Co3PtNi3 (space group P63/m), (0001) surface, 10.2 Å film / DFT-r2SCAN / surface formation energy: 2.05 J/m^2
(11-20) CuUGe surface (space group P-6m2, no. 187), 10.2 Å film / DFT (LDA) / surface formation energy: 1.89 J/m^2
(110) AlV3 surface (space group P4/mmm, no. 123), 6.5 Å film / DFT (LDA) (remark: doubtful: it includes the strain energy of another functional's geometry) / surface formation energy: 2.66 J/m^2
(100) NpOSe surface (space group P4/nmm, no. 129), 3.8 Å film / SOGGA (remark: doubtful: it includes the strain energy of another functional's geometry) / surface formation energy: 0.66 J/m^2
(100) BiMgBaF surface (space group P4/nmm, no. 129), 7.0 Å film / DFT-PBEsol / surface formation energy: 0.64 J/m^2
ScZr2Au6 (space group C2/m), (010) surface, 15.3 Å film / HISS (remark: doubtful: it includes the strain energy of another functional's geometry) / surface formation energy: 1.08 J/m^2
(101) Mn4WNb5 surface (space group P4/mmm, no. 123), 12.0 Å film / DFT-PBEsol / surface formation energy: 3.13 J/m^2
(110) ZnZr2Y surface (space group P4mm, no. 99), 4.6 Å film / DFT-HSE06 (remark: doubtful: it includes the strain energy of another functional's geometry) / surface formation energy: 1.25 J/m^2
(11-20) CuYMgP2 surface (space group P3m1, no. 156), 16.0 Å film / DFT-HSE06 / surface formation energy: 1.10 J/m^2
(100) ZnSr2PAs surface (space group Cmc21, no. 36), 8.4 Å film / PET-OMat-S (machine-learned potential) / surface formation energy: 0.76 J/m^2
(110) AlMoTaTi surface (space group P4mm, no. 99), 4.6 Å film / GAM (remark: doubtful: it includes the strain energy of another functional's geometry) / surface formation energy: 2.75 J/m^2
(001) Hf4ScN4 surface (space group I4/m, no. 87), 6.7 Å film / PET-OMat-S (machine-learned potential) / surface formation energy: 1.36 J/m^2